Simulation summary

Pd5Au2In (space group I4/mmm); r2SCAN; electrons per atom (filled shells, In 5p) 1.9; band centre from the Fermi level (filled shells, In 5p) -3.59 eV
YZrIn2 (space group P4/mmm); r2SCAN; permittivity at 633 nm (ε1) 3.8; permittivity at 633 nm (ε2) 19
Mg3Pd4Cu (space group R-3m); r2SCAN; states at the Fermi level 0.39 per eV per atom
LaCoAg (space group Pmma); r2SCAN; volume 23 Å³ per atom